Simulation summary

Task: estimate the DFT (PBEsol) result for WFe$_{2}$ Laves phase (on the lattice of TiFe2) (remark: doubtful).
Answer: magnetization M 0.38 μB/atom

Q: What does PW91 give for CoCu (Cm)?
A: The magnetization M is 0.76 μB/atom.

Task: estimate the PBE+U result for Sr$_{2}$CuCrF$_{10}$ (P$\bar{1}$).
Answer: magnetization M 0.21 μB/atom

Q: What does r2SCAN meta-GGA give for AgFeMn$_{2}$O$_{6}$ (R3)?
A: The magnetization M is 0.10 μB/atom.

Q: What does DFT (PBE) give for CaMnAsBi (I4/mmm)?
A: The magnetization M is 0.00 μB/atom.

Task: estimate the PBEsol+U result for a sheet of CdMnCl$_{4}$ (+1.2% biaxial strain in its plane).
Answer: magnetization M 0.83 μB/atom

Q: What does DFT-LDA give for Sr$_{2}$CaRu$_{3}$O$_{9}$ (Cmmm)?
A: The magnetization M is 0.15 μB/atom.

Q: What does DFT (PBEsol) give for Co$_{3}$Ag (Pmmm) (+3% biaxial strain in the (001) plane)?
A: The magnetization M is 1.27 μB/atom.

Q: What does PBE+U give for MnZn$_{2}$SiO$_{5}$ (P4/nmm)?
A: The magnetization M is 0.56 μB/atom.

Q: What does r2SCAN meta-GGA give for Na$_{4}$CuMnF$_{8}$ (P4/mmm)?
A: The magnetization M is 0.42 μB/atom.

Q: What does r2SCAN meta-GGA give for K2Bi2Mn2O7 (P-3m1)?
A: The magnetization M is 0.61 μB/atom.

Task: estimate the HSE06 hybrid DFT result for BaMnAsCl (Cm) (+1.2% biaxial strain in the (001) plane).
Answer: magnetization M 0.00 μB/atom